Within DFT (r2SCAN), anticotunnite magnesium germanide is found to have a mean density of states in a window of roughly ±0.4 eV centred on E<sub>F</sub> of 0.150 states/eV per atom and a total-energy difference E − E_Fm-3m of 93.78 meV/atom.
Within r²SCAN+D3(BJ), Y<sub>5</sub>Se<sub>7</sub> (space group C2/m) (in the unit cell of Y<sub>5</sub>S<sub>7</sub>) is found to have a mean density of states in a window of roughly ±0.4 eV centred on E<sub>F</sub> of 0.190 states/eV per atom.
Within MS-B86bl, Pb2CdSnTe4 (space group I4/mmm) (remark: doubtful) is found to have a mean density of states in a window of roughly ±0.4 eV centred on E<sub>F</sub> of 0.174 states/eV per atom.
Within DFT (r2SCAN), Nb2GaSn3 (space group Fdd2) (on the lattice of Nb2Sn3Pb) is found to have a mean density of states in a window of roughly ±0.4 eV centred on E<sub>F</sub> of 0.477 states/eV per atom.